DFT results

formula & symmetry & system & method & result & expt. \\
\hline
Br3CsHg & Pm-3m & - & DFT-r2SCAN & lattice constant a 5.610 Å; density 5.390 g/cm³; mean distance to the nearest neighbour 3.038 Å & a = 5.77 Å (perovskite) \\
Ba2NbSbTe6 & P-3m1 & at 2 GPa & DFT-PBEsol & lattice constant a 7.451 Å; lattice constant c 6.556 Å; density 6.611 g/cm³; mean distance to the nearest neighbour 3.002 Å; shortest distance from Te to its first shell of neighbours 2.806 Å; longest distance from Te to its first shell of neighbours 2.909 Å & - \\